We ran r2SCAN on the (101) surface of Fe4Pd4B (I4/mmm) and found that its work function is 4.68 eV. We ran r2SCAN on Ga₂Hf₂Ru₅ (100) (Cmcm) and found that its work function is 4.41 eV. When Bi₄GeTe₄ (101̄1) (P3̄m1) is calculated with r²SCAN+D4, the work function is 4.36 eV. We ran r2SCAN on As₁₇Nb₂₄S₁₀ (001) (Cm) and found that its work function is 5.99 eV.